According to r2SCAN, Zn6La2Ge3 (space group P-62m) has a density of states N(E) averaged over approximately EF ± 0.4 eV of 0.151 states/eV per atom.
At the r2SCAN level, substitutional Mo on the Fe site (Mo_Fe) (next to 4 Fe and 4 Ge) in Fe3Ge (space group Fm-3m) (on 1 of 24 sublattice sites) shows a density of states N(E) averaged over approximately EF ± 0.4 eV of 0.759 states/eV per atom, a spin polarisation near the Fermi level of -44.26 %, a total magnetic moment per cell of 54.17 μB and a highest spin magnetic moment among all atomic sites of 2.780 μB.